First-principles data

| crystal | space group | system | functional | mean nearest-neighbour (NN) spacing [angstrom] | separation of the film's two opposite outermost atomic planes [angstrom] | minimum interatomic distance [angstrom] |
|---|---|---|---|---|---|---|
| TaNbN2 | Pmm2 | (010) surface, 7.3 Å film | r²SCAN | 2.142 | 5.742 | 2.046 |
| CsC8 (10-10) | P6/mmm | film 12.9 angstroms in thickness | GGA-PBEsol | 1.624 | 13.62 | 1.427 |